## Al7P4Sb2As (space group P1, No. 1)
PET-MAD-S 1.6 (machine-learned potential) results
K0: 67 GPa